Simulation summary

PBE+D3(BJ) gives BaAlGe in P-6m2 an elastic constant C13 of 20.94 GPa, an elastic constant C33 of 71.21 GPa, an elastic constant C44 of 36.21 GPa, a Poisson's ratio (Voigt–Reuss–Hill average) of 0.187, an aggregate compressional wave velocity V_P of 4.497 km s⁻¹ and a shear sound speed (polycrystalline) of 2.792 km s⁻¹. In the lab, BP (F-43m) at ambient pressure shows a Poisson's ratio of 0.19. PBEsol gives wurtzite boron monophosphide in P63mc (at 8 GPa) an elastic constant C13 of 46.46 GPa, an elastic constant C33 of 520.0 GPa, an elastic constant C44 of 138.2 GPa, a Poisson's ratio (Voigt–Reuss–Hill average) of 0.164, an aggregate compressional wave velocity V_P of 11.70 km s⁻¹ and a shear sound speed (polycrystalline) of 7.420 km s⁻¹. r2SCAN gives HfZrN2 in P4/mmm an elastic constant C13 of 119.9 GPa, an elastic constant C33 of 585.8 GPa, an elastic constant C44 of 126.0 GPa, an unscreened plasma energy averaged over polarisation directions of 9.096 eV, an unscreened plasma energy in the basal plane of 9.095 eV and an intraband plasma energy for polarisation parallel to the c axis of 9.100 eV. PBEsol gives TaAlRu2 in P4/mmm an elastic constant C13 of 151.2 GPa, an elastic constant C33 of 448.9 GPa, an elastic constant C44 of 117.2 GPa, an unscreened plasma energy averaged over polarisation directions of 3.585 eV, an unscreened plasma energy in the basal plane of 4.059 eV and an intraband plasma energy for polarisation parallel to the c axis of 2.370 eV. PBEsol gives GeSiC2 in P-4m2 (-0.5% uniaxial strain along [001]) an elastic constant C13 of 131.1 GPa, an elastic constant C33 of 348.6 GPa, an elastic constant C44 of 214.6 GPa, a strain-induced change in total energy of 0.270 meV atom⁻¹, a uniaxial normal stress (compression negative) of -1.396 GPa and a Poisson's ratio (Voigt–Reuss–Hill average) of 0.180. PBEsol gives NbTa3 in P4/mmm an elastic constant C13 of 162.4 GPa, an elastic constant C33 of 284.4 GPa, an elastic constant C44 of 67.28 GPa, an unscreened plasma energy averaged over polarisation directions of 8.785 eV, an unscreened plasma energy in the basal plane of 8.736 eV and an intraband plasma energy for polarisation parallel to the c axis of 8.882 eV. r2SCAN gives BaAlGa in P-6m2 an elastic constant C13 of 15.90 GPa, an elastic constant C33 of 71.28 GPa, an elastic constant C44 of 25.71 GPa, an unscreened plasma energy averaged over polarisation directions of 2.853 eV, an unscreened plasma energy in the basal plane of 3.300 eV and an intraband plasma energy for polarisation parallel to the c axis of 1.623 eV. PBEsol predicts that HfNbCN in P3m1 has an elastic constant C13 of 144.1 GPa, an elastic constant C33 of 593.1 GPa, an elastic constant C44 of 123.8 GPa, an unscreened plasma energy averaged over polarisation directions of 3.382 eV, an unscreened plasma energy in the basal plane of 2.790 eV and an intraband plasma energy for polarisation parallel to the c axis of 4.331 eV.